Computed values

| Crystal | Symmetry | Theory | Shear modulus [GPa] | Young's modulus [GPa] | Poisson ratio | Density [g/cm³] | Hydrostatic bulk modulus [GPa] | Universal anisotropy index |
|---|---|---|---|---|---|---|---|---|
| Y2Cu2In | P4/mbm, tetragonal | r²SCAN | 32.9 | 86.5 | 0.31 | 6.61 | 77.5 | 0.33 |